Crystal; Symmetry; Functional; Result
Ce2MnN3; Immm, No. 71; DFT (r2SCAN); "transport spin polarization for the optimal current direction 0.0 %; largest altermagnetic splitting between spin-up and spin-down bands 0.00 eV; average AM spin splitting 0.000 eV"
Cs2K4TlP3; P1, No. 1; hybrid DFT (HSE06); computed minimum direct band gap 1.34 eV
Mn4NiRh2Pd; I4/mmm, No. 139; DFT (r2SCAN); total magnetic moment per atom 2.28 Bohr magnetons per atom
LuScAs; P4/nmm, No. 129; DFT (PBE); formation energy from the elements -0.97 eV atom⁻¹